DFT results

Formula; Symmetry; System; Functional; Substitution energy E_sub [eV]
orthorhombic KInS; Cmcm; substitutional selenium on the sulfur site, 1 in 12; r2SCAN+D3(BJ)-ATM; 0.27
kagome metal potassium vanadium antimonide; -; substitutional indium on the antimony site (3-fold site), 1 in 15; GGA-PBEsol; 0.52